Computed values

With r2SCAN, we obtain for ZnLaCa2 (I4/mmm) a real part ε_1 of the complex permittivity for 633 nm light of -9.4 and an ε_2 at 633 nm of 12.